Al2O3/In0.5Ga0.5As(110) interface with a nearby oxygen vacancy, 2.3 Å into the amorphous Al2O3 from interface 1, the upper (110) face of In0.5Ga0.5As against Al2O3, total charge +1, reaction: H in the O vacancy → the vacancy + H on a nearby anion by r²SCAN (remark: one path at one site in one model; not checked against measurements) => activation energy of the forward reaction 2.20 eV, reverse activation energy 0.93 eV, reaction energy (negative = exothermic) 1.27 eV
a Si dangling bond (backed by two O and one Si) near the interface of SiO2 on Si(111), 1.4 Å into the amorphous SiO2 from interface 1, total charge 0, reaction: Si-H + H2O → Si-OH + H2 by RPBE (remark: one path at one site in one model; not checked against measurements) => activation energy of the forward reaction 1.58 eV, reverse activation energy 1.95 eV, reaction energy (negative = exothermic) -0.37 eV
regular Si-O bond near the interface of HfO2/SiO2 on Si(110), 1.0 Å into the amorphous SiO2 from interface 1, the upper (110) face of Si against SiO2, total charge 0, reaction: among the atoms of Si-O + H2, a step that breaks H-H and forms O-H and Si-H by HSE (remark: one path at one site in one model; a more direct path may be much lower; may include a change elsewhere in the stack; the reactants have a lower arrangement; not checked against measurements) => activation energy of the forward reaction 1.33 eV
C DB with three Si nearest neighbours near the interface of SiO2/4H-SiC, polar faces, 0.8 Å into the 4H-SiC from interface 2, the C face, (000-1), of 4H-SiC against SiO2, total charge 0, reaction: C• + H2S → C-SH + H by HSE (remark: one path at one site in one model; the bonds that change differ from those named; not checked against measurements) => activation energy of the forward reaction 2.16 eV